InAl7N8 [Cm], interstitial Pt, an ordered alloy / G₀W₀@r2SCAN + r2SCAN relaxation energies (remark: a lower state may be missing; spin-orbit coupling matters here, and is left out; less sure for a partly filled d or f shell; an unsure finite-size correction; the host's gap may be too narrow; not converged with the cell's size; not checked against measurements) / transition level ε(4+/2+) measured from the VBM: 0.50 eV / transition level ε(2+/+) measured from the VBM: 1.08 eV
single Ir impurity in carbon-doped silicon oxide (SiCOH) with 25% CH2 bridging, average of the lowest-energy sites of the cells / r2SCAN+rVV10 on r2SCAN geometries (remark: not checked against measurements; the glass is a bond-switching model) / transition level ε(+/0) measured from the VBM: 2.10 eV / transition level ε(0/-) measured from the VBM: 3.20 eV
ordered ZnSe0.25S0.75 [P-43m], Sn(Zn) defect, ordered alloy / G₀W₀@r2SCAN + r2SCAN relaxation energies (remark: a charge may not be stable; the host's gap may be too narrow; not converged with the cell's size; not checked against measurements) / transition level ε(2+/+) measured from the VBM: 1.58 eV / transition level ε(+/0) measured from the VBM: 1.69 eV
rhombohedral YOF, Bi(Y) defect / G₀W₀@r2SCAN + r2SCAN relaxation energies (remark: spin-orbit coupling matters here, and is left out; the host's gap may be too narrow; not converged with the cell's size; not checked against measurements) / transition level ε(+/0) measured from the VBM: 1.47 eV
rock-salt MgO, Re(Mg) defect, total magnetic moment 2 μB for q = +3 and 3 μB for q = +2 / HSE06 / transition level ε(3+/2+) measured from the VBM: 1.08 eV / transition level ε(3+/2+) measured down from the CBM: 5.46 eV
Mn dissolved interstitially in amorphous silicon nitride SiN:H with 20% H, average of the lowest-energy sites of the cells / HSE06 on r2SCAN geometries (remark: not checked against measurements; the glass is a bond-switching model; the guest binds to a flaw of the glass in some cells) / transition level ε(2+/0) measured from the VBM: 2.20 eV
β-Si3N4 [P63/m], B(Si)–C(Si), total magnetic moment 0 μB for q = -1 and 1 μB for q = -2 / DD-r2SCAN (remark: the pair isn't bound at some charges) / transition level ε(-/2-) measured from the VBM: 4.75 eV / transition level ε(-/2-) measured down from the CBM: 2.20 eV
2H-MoTe2, Ge(Mo) defect / DD-RSH-CAM (remark: a charge may not be stable) / transition level ε(-/2-) measured from the VBM: 1.05 eV / transition level ε(-/2-) measured down from the CBM: 0.09 eV